Calculated properties

SrAlO(BO3) (Pccn) was studied in DFT-r2SCAN, where its theoretical Eg^dir equals 5.23 eV.